Formula  Space group  Theory  Density of states within about 0.2 eV of the Fermi level [states/eV per atom]  Mean Fermi velocity [10⁵ m/s]
cubic Al  Fm-3m  LAK  0.344  15.46